Calculated properties

| crystal | system | method | remark | a_iso(²³Na) [MHz] | anisotropic ²³Na hyperfine constant b (A∥ = a + 2b) [MHz] |
|---|---|---|---|---|---|
| antiferrodistortive strontium titanium trioxide | sodium–sodium complex (Na_Sr–Na_Sr), charge -1, spin 1/2, about C1 symmetry, nucleus: Na with 8 O at 2.54 to 2.85 Å, part of the defect, 2.83 Å from the atom with the most spin | r2SCAN on HSE06 geometries | this charge is never the stable one; some of the distortion may be the host's own; the isotropic part lacks core polarization | -2.11 | 0.59 |